First-principles data

- hydrogen-covered silicon (001)-2×1 surface with a single subsurface carbon atom immediately under the reacting site, reaction BH3(g) + H* → BH2* + H2(g) (exchange with a surface group; the two bonds swap partners) at a surface Si atom, 2.36 nm² slab cell: rev-vdW-DF2//r2SCAN+rVV10 (remark: not checked against measurements) overall reaction energy, from separated reactants to separated products -0.32 eV, product-complex energy relative to the separated reactants (products adsorbed, not yet desorbed) -0.32 eV, E_des (product) 0.00 eV
- Ni2B in #140: r²SCAN (remark: not checked against measurements) electron-phonon interaction constant lambda 0.206, transport electron-phonon coupling constant λ_tr along a 0.208, λ_tr,c 0.200, ω_log 28.2 meV
- initially bare rutile SnO2(110), after replacing 3.1 O per nm² by 2 Cl each, 1.29 nm² cell: r2SCAN+rVV10 (remark: sensitive to the slab's thickness) mean Bader charge per added chlorine atom bonded to 2 Sn -0.55 e, mean Cl-Sn bond distance for added Cl coordinated to 2 Sn 2.485 Å
- antipolar Pbca phase of Hf0.5Zr0.5O2 with Ba substituted on 6.25% of the cation sites and 3.12% of the O sites vacant for charge compensation, fully relaxed, single Hf15Zr15Ba2O62 SQS: r2SCAN+rVV10 effective coordination of O atoms 3.2, average bond length of O 2.133 Å
- clean (110) surface of molybdenum, reaction [O]* + Ru(tmm)(CO)3 → [O]Ru(tmm)(CO)2* + CO (Ru(tmm)(CO)3 = tricarbonyl(trimethylenemethane)ruthenium) at a full inhibitor layer of acetic acid (bound by AcOH → C2H3O* + O* + ½ H2; 3.9 per nm²), lateral cell area: 1.54 nm²: optB88-vdW//r2SCAN+rVV10 (remark: not checked against measurements) reaction energy from the separated reactants to the adsorbed products 0.05 eV
- TiN in #225, V_N–S complex, sulfur with 6 Ti in its first coordination shell: r²SCAN q_Bader(S) -1.32 e, sulfur atomic volume V from Bader partitioning 16.0 Å³
- clean α-Al2O3(0001) surface, C atom (bonded to 3 H and Al, and to Al of the surface; one of 2 alike) of intact adsorbed AlMe2(OiPr), surface concentration Γ = 0.73 nm⁻²: r2SCAN ΔSCF on r2SCAN+rVV10 geometries (remark: not checked against measurements; at best metastable, as a reacted form is lower) C 1s core-level shift (CLS) referenced to C coordinated by 3 H and Al in the free Al(CH3)2(OiPr) molecule -0.03 eV, initial-state part of the C 1s shift (relative to C bonded to 3 H and Al in gaseous AlMe2(OiPr)) 1.00 eV, final-state (screening) part of the C 1s shift (relative to C bonded to 3 H and Al in gaseous AlMe2(OiPr)) -1.03 eV
- a-InGaZnO (In:Ga:Zn = 1:1:4), O atom (bonded to 3 Ga at 1.82 to 1.87 Å), defect-free quenched configuration #2: r²SCAN (remark: such values missed their lab check; a learned potential made the glass) ¹⁷O quadrupole coupling constant (C_Q) 5.40 MHz, electric field gradient asymmetry parameter 0.31
- F segregant at the Ti-terminated Ru(0001)/TiN(111) coincidence interface, 1 solute per 1.01 nm², 16:13 surface unit cell match, twist angle 13.9°, TiN strain 0.3% and 0.3%: GGA-PBEsol (remark: the same calculation in r2SCAN missed its lab check; an idealized interface, with no sites tried inside the TiN; the conductor would break within itself first) free-surface minus interface segregation energy per solute atom (Rice-Wang, negative = embrittling), with the solute on the Ru fracture surface -1.67 eV
- Ti(OMe)4 adsorbed on α-cristobalite SiO2(101) with 2.4 OSiMe3 and 2.4 OH per nm², non-dissociative adsorption, θ = 0.61 nm⁻²: rev-vdW-DF2//r2SCAN+rVV10 (remark: not checked against measurements; one of several forms of this termination; counts from the monomer, though the vapour can be largely dimers) binding energy to the surface (negative if bound) -0.79 eV
- Ta in Im-3m, Ag migration by the interstitial mechanism: RPBE on r2SCAN geometries (remark: the same calculation in r2SCAN missed its lab check) height of the highest saddle point above the substitutional configuration of the diffusing atom 4.56 eV
- reaction of adsorbed TiF4 with adsorbed Al to form adsorbed TiF3 and adsorbed AlF on the Al-terminated (110) facet of Al3Ti: harmonic transition-state theory on rev-vdW-DF2 (remark: this method missed its lab check on barriers; the saddle is only one stage's, and another may be higher; DFT didn't follow the whole path) 200 °C forward rate constant per site at unit coverages, log10(k/s⁻¹) 3.5, 300 °C forward rate constant per site at unit coverages, log10(k/s⁻¹) 5.2, 400 °C forward rate constant per site at unit coverages, log10(k/s⁻¹) 6.3, log10 of the reverse rate constant in s⁻¹ at 300 °C, per site at unit coverages 8.5
- (001)-oriented polar orthorhombic Hf0.5Zr0.5O2 (space group Pca2_1) between short-circuited titanium-terminated TiN(111) electrodes, 8 cation planes thick, ordered alloy, rock-salt TiN strained to fit the film, abrupt single-domain model, polarization counted from cubic fluorite, with 1 O added for each outermost cation at its top interface, polarized toward the top interface: PBEsol with a finer k-mesh on r2SCAN+rVV10 geometries (remark: not checked against measurements; the reference film became distorted at an interface; includes any change in the interface's reconstruction) uncorrected oxygen incorporation energy at the stoichiometric interface with respect to O2 at 0 K -4.94 eV per O added
- Al(N(CH3)2)2I* → Al(N(CH3)2)2* + I* on the Al-terminated Al3Ta(110) surface: RPBE//rev-vdW-DF2 E_a from the adsorbed reactant 0.32 eV, saddle-point energy with respect to the gaseous reactant -1.25 eV
- otherwise H-covered Si(001)-2×1 with rebonded SB steps, reaction CH3* + H* → CH4(g) (recombinative desorption) at two neighbouring rebonded atoms at a step's foot (Si-CH3 and Si-H), 4.73 nm² cell: transition-state theory on RPBE//r2SCAN+rVV10 (remark: r2SCAN+rVV10 missed its lab check on barriers; a state with two lone dangling bonds may have a lower, spin-polarized form) log10 of the rate constant in s⁻¹ at 400 °C -7.9, log10 of the rate constant in s⁻¹ at 600 °C -3.0, log10 of the rate constant in s⁻¹ at 800 °C 0.0, log10 of the rate constant in s⁻¹ at 1000 °C 2.2
- pristine (111) facet of Cu, ordered monolayer of the carboxylic acid C7H6O2 (R-COOH → RCOO* + ½ H2, R = phenyl), packing density 5.21 molecules/nm², 2 per supercell: rev-vdW-DF2 mean count of surface attachment bonds 2.5 per molecule, avg. bond length, adsorbate O to substrate Cu 2.07 Å
- diamond (C), H substitutional, 1E20 defects/cm3 of charge +1, H relaxes away from the ideal site, phonon scattering by carriers not included: PBEsol (partly with r2SCAN force constants) + T-matrix and Boltzmann transport (remark: the same calculation in r2SCAN missed its lab check on dopants that give free carriers; from a small supercell, whose images affect the defect strongly) mean phonon-defect scattering rate at 4 THz (mass perturbation only) 0.036 ns⁻¹, mean phonon-defect scattering rate at 6 THz (mass perturbation only) 0.18 ns⁻¹, mean phonon-defect scattering rate at 8 THz (mass perturbation only) 0.54 ns⁻¹, mean phonon-defect scattering rate at 12 THz (mass perturbation only) 2.6 ns⁻¹, mean phonon-defect scattering rate at 16 THz (mass perturbation only) 9.2 ns⁻¹, mean phonon-defect scattering rate at 24 THz (mass perturbation only) 39 ns⁻¹
- bixbyite In2O3 in Ia-3, N on O's site, charge -1, C1 symmetry: HSE06 at r2SCAN's lattice average N–In bond length over 4 bonds to the defect N 2.130 Å
- Ge-doped layered hexagonal Al0.75Sc0.25N with charge-compensating cation vacancies (Ge on 18.8%, vacancies on 6.25% of cation sites), layers held flat, fully relaxed, single Al24Sc12Ge9N48 SQS: HSE06 on r2SCAN+rVV10 geometries (remark: not checked against measurements) valence-band maximum relative to that of the wurtzite phase, aligned at the anions 0.49 eV, CBO with respect to the wurtzite phase (anion-aligned, positive if higher than in wurtzite) 0.10 eV
- aqueous cleavage of the Si-N bond of SiF3-NHSiH3 (a cluster model of silicon nitride) by NH2OH (by its O), 3 additional explicit water molecules, 1 M etchant, associative mechanism: ωB97M-V/SMD//B3LYP-D4 (remark: this method missed its lab check; another path, with a much lower barrier, may be taken instead; ωB97M-V's Si-N barriers are far below those from measured etch rates) Gibbs energy of activation at 25 °C taken as the largest increase from the reactants or any preceding minimum 34.3 kJ mol⁻¹, log10(k_Eyring/s⁻¹) per bond at 25 °C with 1 mol/L etchant 6.8
- GaPdLu in #62, r2SCAN-relaxed structure, b < a < c: GGA-PBEsol a-axis ρ₀λ figure of merit in the constant-mean-free-path approximation 10.7 ×10⁻¹⁶ Ω m², ρλ along the b axis at constant λ 12.2 ×10⁻¹⁶ Ω m², c-axis ρ₀λ figure of merit in the constant-mean-free-path approximation 22.3 ×10⁻¹⁶ Ω m², resistivity scaling figure of merit ρλ (constant-λ approximation, from orientation-averaged σ) 13.6 ×10⁻¹⁶ Ω m²
- vacuum-separated HfO2 (101) slab containing 12 cation planes and constructed from the non-centrosymmetric orthorhombic structure (space group Pca2_1), polar axis along c, 3 H2O adsorbed on each surface and 1 H⁺ transferred from the positive to the negative surface per 36 Å² cell: one-shot HSE06 on r2SCAN+rVV10 orbitals and geometries (remark: this method missed its lab check; some molecules are loosely bound and turn easily; sensitive to the arrangement of H; the k-mesh can miss a band edge) ionisation energy I from bulk E_v at the surface with positive bound charge 7.72 eV, ionisation energy from the bulk band edge (polarisation's negative face) 6.54 eV
- bare NiSi(010), in the setting Pnma, whose b is the shortest axis, surface Ni atom (bonded to 4 Si, and to Cl of the adsorbate; 0.2 Å above the adsorbate-free surface's top heavy atom) beside reacted SiHCl3 (split into Cl2HSi (on Ni and Si) and Cl (on Si)), coverage 0.89 per nm²: PBEsol ΔSCF on r2SCAN+rVV10 geometries (remark: its lab check passed, but had no case like this; the thin slab distorts; the surface is metastable, as it has a lower form; its calibration, in a metal, may not carry over; other products may be lower) Ni 2p3/2 core-electron binding energy (CEBE) from E_F on a scale anchored to one measured line 852.79 eV
- Ti(CH3)2Cl2* decomposition to Ti(CH3)Cl2* + CH3* on an Al-terminated γ-TiAl(110) slab: RPBE//rev-vdW-DF2 (remark: this method puts whole depositions too far uphill; may include the slab's own magnetism) ΔE of reaction with adsorbates at infinite separation 0.12 eV